Formula & System & Method & E$_{vac}$ − E$_F$ [eV] \\
\hline
Au3Sb2 & (0001) film, about 8 Å thick, with Pt for the outermost Au & HSE & 4.63 \\